compound  case  theory  remark  log10 of the defect diffusion coefficient along [11-1] in cm²/s at 300 °C
Mo adatom on the Si-terminated (112) surface of C11b MoSi2  top atoms rearranged into the most stable geometry found in the bulk-terminated surface cell  RPBE + transition-state theory with r²SCAN vibrations  the same calculation in r2SCAN missed its lab check on pure metals' adatoms; a lower path may exist; may depend on the cell's size; uses lower magnetic states in which it wasn't relaxed; this form of the face wouldn't be stable in equilibrium  -13.5